Calculated properties

## marcasite FeS2 (space group Pnnm, No. 58)
HSE06 hybrid DFT results
calculated smallest direct band-gap energy Eg,dir: 2.91 eV

## Ba4BeZnP4 (space group I222, No. 23)
HSE06 hybrid DFT results
calculated smallest direct band-gap energy Eg,dir: 1.30 eV